Calculated properties

At the DFT (PBEsol) level, the P_Ge defect in hexagonal Sc₂GeTe (space group #194) (1/8 substitution) shows a density of states within about 0.4 eV of the Fermi level of 0.324 states/eV per atom.
According to HSE12s, monoclinic SnIn₇Rh₂Ca₂ (space group #8) (two widely spaced dopants) has a density of states within about 0.4 eV of the Fermi level of 0.216 states/eV per atom.